purple plague in #225, vacancy-mediated migration of yttrium, substitutional on the Al site, paired with V_Al
functional: optB86b-vdW on r2SCAN geometries
remark: not checked against measurements; may not be converged with the cell's size
solute–vacancy binding energy (positive = attractive): 0.64 eV

bare monoclinic ZrO2(-111), O atom (bonded to H and O, and to Zr of the surface; donating an H bond to O) of intact adsorbed H2O2, coverage 0.75 per nm²
functional: r2SCAN on r2SCAN+rVV10 geometries
remark: at best metastable, as a reacted form is lower
net Bader charge of the oxygen atom in the ground state: -0.75 e

pristine Cu(111) surface, reaction F* + SiMe3* → SiMe3F (ligand's removal by a reducing agent's fragment; following SiMe3F → SiMe3* + F*; the grafted Si is bonded to three Cu of the surface), 0.88 nm² surface cell
functional: r2SCAN+rVV10
remark: not checked against measurements
energy change of reaction, final state = separated products: -0.30 eV
E_rxn, adsorbed final state, no desorption: -0.78 eV
energy required to desorb the gaseous product: 0.48 eV

nickel trialuminide in #62, D0_11 (Fe3C-type), axes ordered c < a < b, relaxed shear in the (110)[001] system
functional: r²SCAN
volumetric strain at a shear strain of 1.4%: 0.0 %
volumetric strain at a shear strain of 3.5%: 0.1 %
volumetric strain at a shear strain of 7%: 0.2 %
volumetric strain at a shear strain of 8.8%: 0.3 %
volumetric strain at a shear strain of 10.5%: 0.5 %
volumetric strain at a shear strain of 12.2%: 0.7 %

fourth transition state in the aqueous cleavage of the Si-Si bond of SiH2(NH2)-SiH3 (a cluster model of silicon-rich nitride) by F⁻, 3 further explicit waters, etchant at 1 mol/L, associative path; at this point: Si-Si breaks
functional: B3LYP-D4/C-PCM
d(Si–Si) for the bond to the leaving group: 2.989 Å
modulus of the imaginary frequency ωi: 175 cm-1

SiHCl₃* → SiHCl₂* + Cl* on the Si-terminated tetragonal MoSi₂(112) surface with 1.8 C₆H₆/nm² preadsorbed, surface cell area 1.65 nm²
functional: RPBE//rev-vdW-DF2
remark: a lower path may have been missed; the saddle is mainly another motion than the bond's breaking
transition-state energy referenced to the vapor-phase reactant: 0.93 eV

rhombohedral lanthanum aluminate in #167, lanthanum vacancy (V_La), μ_tot(q = +2) = 5 μB, μ_tot(q = +1) = 4 μB
functional: HSE06
remark: from an extrapolated curve; such values missed their lab check
energy released on relaxing charge state +2 from the equilibrium geometry of charge state +1 to its own: 0.93 eV
Huang–Rhys factor for lattice relaxation after the charge-state change +1 → +2, evaluated in charge state +2: 31

amorphous Ga-Zn oxide (Ga:Zn = 1:5), O atom (bonded to 1 Ga and 3 Zn; 3.21 Å from the defect) at an O vacancy holding one H (charge +1; as H on metal; the missing O was bonded to 1 Ga and 3 Zn; nearest metals Zn at 1.9 Å, Ga at 2.0 Å, Zn at 2.0 Å, Zn at 2.4 Å and Zn at 3.1 Å)
functional: HSE06 on r2SCAN geometries
remark: such values missed their lab check; a learned potential made the glass; the sign means little, as η is near 1
¹⁷O C_Q: 1.78 MHz

iridium monosilicide in #62, Ge dissolved, chemical-potential range limited by precipitation of the pure elements or by vacancies forming spontaneously, without other compounds as competing phases
functional: PBEsol on r2SCAN geometries
remark: the same calculation in r2SCAN missed its lab check
activation energy for Si-vacancy-mediated diffusion at equilibrium under Ir-rich conditions, referenced to the most stable site: 3.40 eV
equilibrium activation energy Q for diffusion via Si vacancies in the Si-rich limit, measured from its lowest-energy site: 5.00 eV

alpha-cristobalite SiO₂ (101) surface carrying 4.9 × 10¹⁴ single silanols/cm², band of the O-H stretch of hydrogen-bonded OH bonded to Si (one mode per cell) at the reacting site after the step Zn-O-H* + Hf(NMe2)4 → Zn-O-Hf(NMe2)3* + HNMe2 (earlier: ZnMe2 binds at O-H and loses Me as CH4, then H2O replaces the grafted group's Me with OH, releasing CH4), cell area 1.6 nm²
functional: rev-vdW-DF2
remark: not checked against measurements; the product may have lower forms
absolute IR intensity A per cell (E-field perpendicular to the surface): 840 km/mol

4H-silicon carbide, iridium-on-silicon substitution (Ir_Si), 4H polytype, charge -2, spin 3/2, on the hexagonal site of Si, about C3v symmetry, nucleus: C with 3 Si at 1.82 to 1.83 Å and 1 Ir at 2.06 Å, 2.06 Å from the atom with the most spin, mean of 3 alike
functional: HSE06
principal ¹³C hyperfine coupling constant of smallest magnitude: -3.48 MHz
principal ¹³C hyperfine coupling constant of intermediate magnitude: -3.62 MHz
¹³C hyperfine principal value Azz (largest in magnitude): 5.23 MHz
core-polarization contribution to the ¹³C isotropic hyperfine coupling constant: -4.75 MHz

β-gallium oxide, lithium–sulfur defect pair (Li_Ga–S_O), charge -1, spin 1/2, on the Ga site with 4 O at a mean 1.84 Å and the O site with 3 Ga at a mean 1.91 Å, about Cs symmetry, nucleus: Ga with 5 O at 1.94 to 2.13 Å and 1 S at 2.30 Å, 2.3 Å from the atom with the most spin, mean of 2 alike
functional: HSE06
remark: this charge is never the stable one; the isotropic part lacks core polarization
isotropic hyperfine parameter a(⁶⁹Ga): -70.9 MHz
dipolar hyperfine coupling T(⁶⁹Ga) (A∥ = A_iso + 2T): -1.26 MHz

amorphous oxide of In and Ga in the atomic ratio 2:1, In atom (neighbours O at 2.20, 2.22, 2.29, 2.31 and 2.38 Å; H at 1.90 Å; nearest metal Ga at 3.31 Å; 1.9 Å from the defect) at an O vacancy holding one H (charge +1; as H on metal; the missing O was bonded to 4 In; nearest metals In at 2.2 Å, In at 2.2 Å, In at 2.4 Å, In at 2.6 Å and In at 3.6 Å)
functional: r²SCAN
remark: not checked against measurements; a learned potential made the glass; without the cell's charged background, about 0.2 eV higher per unit of positive charge; with the core hole its sign may differ
In 1s XPS binding energy shift (initial-state approximation) referenced to the mean of all In sites in the defect-free film: 0.84 eV
initial-state chemical shift of the In 1s XPS binding energy from the same atom's defect-free value: 0.21 eV

sapphire (alumina), yttrium–vacancy defect pair (Y_Al–V_Al), charge-state-specific ground-state geometry
functional: HSE06
remark: not checked against measurements
trace of the relaxation volume tensor for q = -3, EF at the VBM: 20.2 Å^3
relaxation volume at charge -3, Fermi level at the bottom of the conduction band: -4.4 Å^3
rate of change of the formation energy with equibiaxial tensile strain in (001), charge -3, Fermi level at the top of the valence band: -658 meV/%
strain derivative of the defect formation energy for uniaxial stress along [100] (tensile strain positive), charge state -3, EF at the VBM, minimum over defect orientations: -270 meV/%
max ∂E_form/∂ε for [100] uniaxial stress, tension positive, maximum taken over orientations, charge state q = -3, εF = VBM: -170 meV/%

melt-quenched amorphous InGaZnO₄ (quench rate 3 K/ps), O atom (bonded to 1 In, 1 Ga and 2 Zn; 3.99 Å from the defect) at an O vacancy with one H 2.2 Å away (charge -1; as H on metal; the missing O was bonded to 1 In, 1 Ga and 2 Zn; the metals nearest to the vacant site are Ga at 1.7 Å, Zn at 1.8 Å, Zn at 2.3 Å, In at 2.4 Å and Zn at 2.9 Å)
functional: LAK on r2SCAN geometries
remark: such values missed their lab check; a learned potential made the glass; metals trap two of the electrons, and in HSE06 such forms are almost never as stable as charge +1
¹⁷O C_Q: 1.59 MHz

Zr at the Σ11 (113)[1-10] symmetric tilt grain boundary in fcc Al, substituting for Al 1.3 Å from the boundary plane, one solute atom per 0.93 nm²
functional: r²SCAN
remark: this method missed its lab check; may depend on the cell's size
segregation energy relative to a substitutional site in bulk Al (negative = favorable segregation): 0.08 eV